Computed values

We ran r2SCAN on Ti<sub>3</sub>RhC<sub>2</sub> [No. 194] (remark: metallic, and in good metals electrons carry most of the heat) and found that its K/G is 2.30, its longitudinal sound velocity is 7.43 km s⁻¹, its transverse sound velocity is 3.90 km s⁻¹, its Debye sound velocity v<sub>D</sub> is 4.36 km s⁻¹, its θ<sub>Debye</sub> is 569 K and its amorphous limit of the lattice thermal conductivity is 1.6 W m⁻¹ K⁻¹.